First-principles data

When the (110) face of tetragonal technetium gallium aluminum silicide Tc2GaAlSi2 (space group #99) is calculated with DFT-r2SCAN, the WF is 4.28 eV.